r2SCAN gives tin incorporated on the magnesium sublattice (Sn$_{\mathrm{Mg}}$) in MgRuIrGe [F$\bar{4}$3m] (substitution level 1/8) a density of states within about 0.4 eV of the Fermi level of 0.254 states/eV per atom. PBEsol gives Ta$_{5}$VCo$_{10}$ [Immm] a density of states within about 0.4 eV of the Fermi level of 0.968 states/eV per atom, a spin polarisation near the Fermi level of 3.09 %, a highest zone-centre vibration of the computed cell of 282.6 cm⁻¹, a largest spin moment on one atom of 0.304 μB and an energy of mixing from V3Co5 and Ta3Co5 in the Cmmm structure of -10.35 meV/atom. HISS predicts that a neutral platinum antisite on the hafnium site (Pt$_{\mathrm{Hf}}$) in Hf$_{3}$Pt$_{2}$NiAl$_{3}$ [P31m] (27-site supercell) has a density of states within about 0.4 eV of the Fermi level of 0.327 states/eV per atom. HSE06 gives hydrogen incorporated on the oxygen sublattice (H$_{\mathrm{O}}$) (4-fold site) in Ti$_{4}$O$_{5}$ [I4/m] (substitution level 1/20) a density of states within about 0.4 eV of the Fermi level of 0.320 states/eV per atom. SOGGA gives a neutral missing scandium atom (v$_{\mathrm{Sc}}$) (8-fold site) in Sc$_{3}$Ir$_{2}$Cu [P4/mmm] (24-site supercell) a density of states within about 0.4 eV of the Fermi level of 0.509 states/eV per atom. HSE06 gives a neutral missing hafnium atom (v$_{\mathrm{Hf}}$) in ordered Hf$_{0.5}$Ti$_{0.5}$N [P6$_{3}$/mmc] (32-site supercell) a density of states within about 0.4 eV of the Fermi level of 0.233 states/eV per atom. r2SCAN gives Y2TaPd9 [P4/mmm] a density of states within about 0.4 eV of the Fermi level of 0.169 states/eV per atom. r2SCAN gives a neutral tin antisite on the indium site (Sn$_{\mathrm{In}}$) (site 1 of 2) in YIn$_{2}$SnSe$_{4}$ [P2/m] (32-site supercell) a density of states within about 0.4 eV of the Fermi level of 0.252 states/eV per atom. HISS predicts that zirconium incorporated on the yttrium sublattice (Zr$_{\mathrm{Y}}$) (site 1 of 2) in Y$_{3}$C [Immm] (substitution level 1/27) has a density of states within about 0.4 eV of the Fermi level of 0.752 states/eV per atom. r2SCAN predicts that a neutral Hf vacancy in HfIr2Zn [Fm-3m] (32-atom cell) (remark: doubtful) has a density of states within about 0.4 eV of the Fermi level of 0.295 states/eV per atom. mBEEF predicts that Pd$_{5}$Au$_{7}$ [C2/m] has a density of states within about 0.4 eV of the Fermi level of 0.663 states/eV per atom. r2SCAN gives a neutral hafnium antisite on the tantalum site (Hf$_{\mathrm{Ta}}$) in HfTaB$_{4}$ [P6/mmm] (54-site supercell) a density of states within about 0.4 eV of the Fermi level of 0.203 states/eV per atom. r2SCAN gives Ti$_{2}$Pd$_{9}$Al [P4/mmm] a density of states within about 0.4 eV of the Fermi level of 0.441 states/eV per atom. LDA gives Sn substituting for Ti in Ti2GaN [P63/mmc] (1 in 16) a density of states within about 0.4 eV of the Fermi level of 0.447 states/eV per atom. WC gives a neutral missing calcium atom (v$_{\mathrm{Ca}}$) (site 2 of 2) in SrCa$_{2}$YPd [P4/mmm] (30-site supercell) a density of states within about 0.4 eV of the Fermi level of 0.908 states/eV per atom. r2SCAN+rVV10+SOC gives a neutral sulfur-on-selenium antisite defect (next to 3 Hf) in HfTaS2Se2 [P3m1] (cell size N_atoms = 24) a density of states within about 0.4 eV of the Fermi level of 0.339 states/eV per atom. PBEsol gives titanium incorporated on the rhodium sublattice (Ti$_{\mathrm{Rh}}$) (12-fold site) in Rh$_{2}$Al$_{5}$ [P6$_{3}$/mmc] (substitution level 1/8) a density of states within about 0.4 eV of the Fermi level of 0.337 states/eV per atom. LDA predicts that molybdenum incorporated on the chromium sublattice (Mo$_{\mathrm{Cr}}$) in Cr$_{2}$Mn$_{3}$Al [P4/mmm] (substitution level 1/8) has a density of states within about 0.4 eV of the Fermi level of 0.926 states/eV per atom. r2SCAN+SOC gives Ta2PdS6 [C2/m] a density of states within about 0.4 eV of the Fermi level of 0.097 states/eV per atom. LDA gives bismuth incorporated on the tellurium sublattice (Bi$_{\mathrm{Te}}$) (site 1 of 4) in NbWMo$_{2}$Te$_{8}$ [P$\bar{6}$m2] (substitution level 1/32) (remark: doubtful: the cells may differ in a second way, such as a distortion that only some of them made, so their differences needn't come from the stated change) a density of states within about 0.4 eV of the Fermi level of 0.387 states/eV per atom. OFR2 predicts that a neutral Mo interstitial in Mo6SnSe8 [R-3] (30-atom cell) (remark: doubtful: the average over energy may be far from the value at the Fermi level itself, and can even change the other way) has a density of states within about 0.4 eV of the Fermi level of 0.330 states/eV per atom. LDA gives Mg$_{5}$Rh$_{6}$Cu [C2/m] a density of states within about 0.4 eV of the Fermi level of 0.940 states/eV per atom. HSE06 predicts that a neutral Si vacancy (next to 3 Au) in Y2AuCuSi2 [P-6m2] (24-atom cell) has a density of states within about 0.4 eV of the Fermi level of 0.378 states/eV per atom. r2SCAN predicts that orthorhombic NiGe [Pnma] has a density of states within about 0.4 eV of the Fermi level of 0.303 states/eV per atom. PBEsol predicts that Ta substituting for W (site 1 of 2) in W4MoC5 [P-6m2] (1 in 16) has a density of states within about 0.4 eV of the Fermi level of 0.209 states/eV per atom. r2SCAN gives titanium incorporated on the molybdenum sublattice (Ti$_{\mathrm{Mo}}$) (next to 5 Ge and 4 Si) in TaMo$_{3}$Si$_{2}$Ge$_{6}$ [Pm] (substitution level 1/6) a density of states within about 0.4 eV of the Fermi level of 0.343 states/eV per atom. TM gives a neutral native tantalum interstitial (Ta$_{\mathrm{i}}$) in Zr$_{2}$TaSe$_{5}$Te [P1] (36-site supercell) a density of states within about 0.4 eV of the Fermi level of 0.436 states/eV per atom. r2SCAN+rVV10 predicts that Ni$_{6}$AuZn$_{5}$ [P2/m] has a density of states within about 0.4 eV of the Fermi level of 0.423 states/eV per atom. vdW-DF-cx predicts that Pt substituting for Ni (14-fold site) in Ni2Ge [P63/mmc] (1 in 24) has a density of states within about 0.4 eV of the Fermi level of 0.578 states/eV per atom. HSE06 predicts that a neutral missing titanium atom (v$_{\mathrm{Ti}}$) in TiWB$_{2}$ [Amm2] (28-site supercell) has a density of states within about 0.4 eV of the Fermi level of 0.236 states/eV per atom. HSE06 gives Mo substituting for Sc in AlB2-type ScB2 [P6/mmm] (1 in 18) a density of states within about 0.4 eV of the Fermi level of 0.202 states/eV per atom. WC gives cobalt incorporated on the palladium sublattice (Co$_{\mathrm{Pd}}$) in Ca$_{3}$Pd$_{2}$Ag$_{7}$ [R$\bar{3}$m] (dopant: Co, 25%) a density of states within about 0.4 eV of the Fermi level of 0.552 states/eV per atom, a spin polarisation near the Fermi level of -25.64 %, a net spin moment of the cell of 1.52 μB and a largest spin moment on one atom of 1.643 μB.